Calculated properties

amorphous InGaZnO4 of low density (5.53 g/cm³), O atom (bonded to 1 In, 1 Ga and 2 Zn; 3.21 Å from the defect) at an O vacancy holding two H (charge +2; as one H on metal and a hydroxyl; the missing O was bonded to 3 In and 1 Ga; nearest metals Ga at 1.9 Å, In at 2.3 Å, In at 2.4 Å, In at 2.6 Å and In at 3.5 Å) | LAK on r2SCAN geometries (remark: such values missed their lab check; a learned potential made the glass; includes a lasting rearrangement of the glass) | ¹⁷O quadrupole coupling C_Q (eQV_zz/h) 1.61 MHz
In-Ga-Zn oxide (amorphous, 3:1:1 metal atomic ratio), O atom (bonded to 4 In; 3.61 Å from the defect) at an O vacancy holding two H (charge +2; as one H on metal and a hydroxyl; the missing O was bonded to 2 In and 2 Zn; nearest metals In at 2.0 Å, Zn at 2.2 Å, In at 2.4 Å, Zn at 2.7 Å and Zn at 3.1 Å) | HSE06 on r2SCAN geometries (remark: such values missed their lab check; a learned potential made the glass) | ¹⁷O quadrupole coupling C_Q (eQV_zz/h) 2.36 MHz
In-Ga-Zn oxide (amorphous, 5:1:6 metal atomic ratio), O atom (bonded to 4 In; 3.97 Å from the defect) at interstitial H (charge -1; as a hydroxyl; nearest metals Zn at 2.4 Å, In at 2.6 Å, In at 2.8 Å, In at 2.9 Å and In at 3.1 Å) | r²SCAN (remark: such values missed their lab check; a learned potential made the glass; metals trap two of the electrons, and in HSE06 such forms are almost never as stable as charge +1; includes a lasting rearrangement of the glass) | ¹⁷O quadrupole coupling C_Q (eQV_zz/h) 2.00 MHz | EFG asymmetry parameter η 0.26
In-Ga-Zn oxide (amorphous, 2:2:1 metal atomic ratio), O atom (bonded to 3 In and 1 Ga; 2.48 Å from the defect) at interstitial H (charge -1; as H on metal; nearest metals In at 1.8 Å, In at 2.0 Å, Ga at 2.8 Å, In at 3.1 Å and Zn at 3.2 Å) | LAK on r2SCAN geometries (remark: such values missed their lab check; a learned potential made the glass; usually not the lowest form at this charge) | ¹⁷O quadrupole coupling C_Q (eQV_zz/h) -2.74 MHz
In-Ga-Zn oxide (amorphous, 1:3:2 metal atomic ratio), O atom (bonded to 1 In, 1 Ga and 1 Zn; 3.02 Å from the defect) at interstitial H (charge -1; as H on metal; nearest metals In at 1.8 Å, Zn at 2.0 Å, In at 2.8 Å, Ga at 2.9 Å and Zn at 3.2 Å) | HSE06 on r2SCAN geometries (remark: such values missed their lab check; a learned potential made the glass; usually not the lowest form at this charge) | ¹⁷O quadrupole coupling C_Q (eQV_zz/h) 5.50 MHz
In-Ga-Zn oxide (amorphous, 2:1:1 metal atomic ratio), O atom (bonded to 1 In, 1 Ga and 1 Zn; 3.76 Å from the defect) at interstitial H (charge -1; as a hydroxyl; nearest metals Ga at 2.4 Å, Zn at 2.5 Å, In at 2.6 Å, Zn at 2.7 Å and Ga at 3.1 Å) | HSE06 on r2SCAN geometries (remark: such values missed their lab check; a learned potential made the glass; metals trap two of the electrons, and in HSE06 such forms are almost never as stable as charge +1; includes a lasting rearrangement of the glass) | ¹⁷O quadrupole coupling C_Q (eQV_zz/h) 4.91 MHz
a-In-Zn-O (cation ratio In:Zn = 1:3), O atom (bonded to 2 In and 2 Zn; 2.10 Å from the defect) at interstitial H (charge +1; as a hydroxyl; nearest metals Zn at 2.2 Å, Zn at 2.3 Å, In at 2.7 Å, In at 2.8 Å and Zn at 2.9 Å) | LAK on r2SCAN geometries (remark: such values missed their lab check; a learned potential made the glass) | ¹⁷O quadrupole coupling C_Q (eQV_zz/h) 3.04 MHz
amorphous In-Ga-Zn oxide (In:Ga:Zn = 2:1:3), O atom (bonded to 1 Ga and 3 Zn; 3.13 Å from the defect) at interstitial H (charge -1; as a hydroxyl; nearest metals Ga at 2.4 Å, Zn at 2.5 Å, Zn at 2.5 Å, In at 2.5 Å and Zn at 2.6 Å) | HSE06 on r2SCAN geometries (remark: such values missed their lab check; a learned potential made the glass; it may ionize in a larger cell; metals trap two of the electrons, and in HSE06 such forms are almost never as stable as charge +1; includes a lasting rearrangement of the glass) | ¹⁷O quadrupole coupling C_Q (eQV_zz/h) -1.96 MHz
amorphous In-Ga-Zn oxide (In:Ga:Zn = 4:2:3), O atom (bonded to 1 In and 2 Ga at 1.88 to 2.11 Å), defect-free, quenched sample 5 | r2SCAN with semicore states (remark: such values missed their lab check; a learned potential made the glass) | ¹⁷O quadrupole coupling C_Q (eQV_zz/h) 4.57 MHz